Zn$_{2}$MgSe$_{2}$Te (Imm2) by optB88-vdW+U -> calculated band gap 1.2 eV